DFT results

compound, symmetry, case, functional, average DOS within approximately ±0.4 eV of the Fermi level [states/eV per atom]
trigonal Hf2Se3, No. 163, "neutral Hf-site vacancy (V_Hf) (site 2 of 3), supercell size: 40 atoms", HSE06 hybrid DFT, 0.297